Simulation summary

Compound & Symmetry & System & Method & Remark & Free-to-bound emission linewidth at 0 K (electron capture in charge state +2) [eV] \\
\hline
monoclinic HfO2 & P21/c & C on O's site next to interstitial H, on the O site with 3 Hf neighbours at a mean 2.08 Å, net spin 1 μB at charge +2 and 0 μB at charge +1 & DFT (r2SCAN) & it has rearranged away from the named sites; one charge is never the lowest (negative U); such values missed their lab check & 0.52 \\